First-principles data

| Compound | Symmetry | Case | Functional | Remark | Result |
|---|---|---|---|---|---|
| Co2Pt2Ni3 | C2/m | (100) surface, 4.0 Å film | hybrid DFT (HSE06) | doubtful: the cells may be in different spin or electronic states, so their differences needn't come from the stated change | vacuum work function 4.4 eV |
| MgYAu₂ | P6₃/mmc | indium replacing magnesium, 1 in 8 | mBEEF | - | density of states within about 0.4 eV of the Fermi energy 0.488 states/eV per atom |
| Sc₃BC₃ | P4/mmm | (110) facet, 9.3 Å film | DFT (LDA) | doubtful: it includes the strain energy of another functional's geometry | surface formation energy 1.5 J m-2 |
| Al₄CN₂O | I-42m | neutral antisite nitrogen on the carbon sublattice, 40-atom cell | DFT-PBEsol | doubtful | total spin magnetic moment of the cell 0.194 μB; largest local spin magnetic moment μ_spin 0.001 μB |
| Cr₃Rh₇ | C2/m | (100) facet, 13.2 Å film | DFT-PBEsol | not the ground state | vacuum work function 4.5 eV |
| GaAl₂N₂P | P3m1 | (11-20) facet, 6.7 Å film | HISS | - | calculated band-gap energy 2.3 eV |
| Ti₆Al₂N | Fm-3m | neutral aluminum vacancy, 36-atom cell | r2SCAN+D3(BJ)-ATM | - | density of states within about 0.4 eV of the Fermi energy 1.020 states/eV per atom |
| Mg₅PbNb₂Ir₈ | Cmmm | middle pair | PET-OMAD-S (machine-learned potential) | - | defect–defect interaction energy (negative if attractive) 0.186 eV |
| Ru₂Si | Pnma | nickel replacing silicon, 1 in 8 | HISS | - | density of states within about 0.4 eV of the Fermi energy 0.465 states/eV per atom |
| Cs₂NaTlF₆ | Fm-3m | neutral native sodium interstitial, 40-atom cell | DFT-PBEsol | doubtful | total spin magnetic moment of the cell 0.320 μB; largest local spin magnetic moment μ_spin 0.024 μB |
| khatyrkite (Al₂Cu) | - | - | SCAN+rVV10 | - | density of states within about 0.4 eV of the Fermi energy 0.328 states/eV per atom |
| Ru₃CuAl₂ | P-3m1 | (10-10) facet, 7.3 Å film | BEEF-vdW | - | density of states within about 0.2 eV of the Fermi energy 0.764 states/eV per atom |
| BaCaSb | P4/nmm | (100) surface, 7.4 Å film | vdW-DF3-opt1 | - | density of states within about 0.2 eV of the Fermi energy 1.196 states/eV per atom |
| Pb₅CdSe₆ | C2/m | (010) facet, 6.4 Å film | DFT (r2SCAN) | - | average nearest-neighbour interatomic distance 2.913 angstrom; extent of the slab's atomic coordinates along the surface normal 4.068 angstrom; shortest interatomic distance d_min 2.827 angstrom |
| In3GaAl3As7 | Imm2 | - | hybrid DFT (HSE06) | - | calculated largest eigenvalue gap in the neighborhood of the Fermi level 1.369 eV; calculated HOMO-LUMO gap 1.369 eV |
| Y₃PdCu₂ | P4/mmm | (110) facet, 7.3 Å film | DFT (r2SCAN) | - | calculated band-gap energy 0.0 eV |